Calculations on In3Ga3Al2P8 (C2) with r²SCAN (remark: doubtful: it includes the strain energy of another functional's geometry) yield a formation energy referenced to the Pmm2 phases of Ga3AlP4 and In3AlP4 of 8.973 meV per atom.